DFT results

* amorphous InGaZnO4 (cooled at 270 K/ps), Zn atom (bonded to 4 O; 3.54 Å from the defect) at an O vacancy holding two H (charge 0; as two H on metals; the missing O was bonded to 2 In and 1 Ga; nearest metals Ga at 1.8 Å, In at 2.3 Å, Zn at 2.8 Å, In at 2.9 Å and Zn at 3.5 Å): r2SCAN (remark: not checked against measurements; a learned potential made the glass; includes a lasting rearrangement of the glass; with the core hole its sign may differ) initial-state Zn 1s binding-energy shift (relative to its element's mean in the defect-free film) -0.27 eV, initial-state Zn 1s binding-energy shift (relative to the same atom without the defect) -0.01 eV